trigonal Sn3Te2Se (P-3m1); PET-OMat-S (machine-learned potential) (remark: without LO-TO splitting); highest-frequency Γ mode without LO–TO splitting: 138 cm^-1
monoclinic PtBa4 (P2/m); DFT (PBEsol) (remark: without LO-TO splitting); highest-frequency Γ mode without LO–TO splitting: 108 cm^-1
rhombohedral ZnHg2MgS4 (R3m); PET-OMAD-S (machine-learned potential) (remark: without LO-TO splitting); highest-frequency Γ mode without LO–TO splitting: 363 cm^-1
cubic TiHf3O8 (P-43m); DFT (PBEsol) (remark: without LO-TO splitting); highest-frequency Γ mode without LO–TO splitting: 730 cm^-1